crystal, space group, functional, remark, ω_max(Γ) [cm⁻¹]
CoCuAl2, P4/mmm, MACE-MPA-0 (machine-learned potential), without LO-TO splitting, 346
PbAs2S2Te2, R-3m, rVV10, without LO-TO splitting, 239